Task: estimate the r²SCAN+rVV10 result for the etch step (*Si)Si(OH)3 + HCl(g) → *SiH + SiCl(OH)3(g) (HCl breaking the last Si-Si back bond) on hydrogen-terminated silicon (111) with one Si-H bond per top-layer atom (1.15 nm² cell) (remark: its k-points omit Γ, so the gap may be too wide).
Answer: HOMO level of the slab before the etch step (E$_{vac}$ = 0) -5.01 eV, E$_{LUMO}$ − E$_{vac}$ of the slab before reaction -3.58 eV and position of the slab's highest occupied electronic level after the step and loss of any gaseous product (vacuum level set to zero) -5.05 eV

Q: What does r²SCAN+rVV10 give for the etch step (*O)Si(OH)3 + H2O(g) → *OH + Si(OH)4(g) (H2O breaking the last Si-O back bond; once the site has reacted with 2 H2O) on hydroxylated α-cristobalite SiO$_{2}$(101) (4.9 OH/nm², single silanols) (1.63 nm² cell)?
A: The position of the slab's highest occupied electronic level after the step and loss of any gaseous product (vacuum level set to zero) is -7.86 eV, the lowest unoccupied energy level of the slab relative to vacuum after the reaction step and removal of any gaseous product is -1.39 eV and the shift in the out-of-plane dipole per cell relative to the pre-step surface (positive toward vacuum, after reaction and loss of any volatile product) is 0.28 e Å.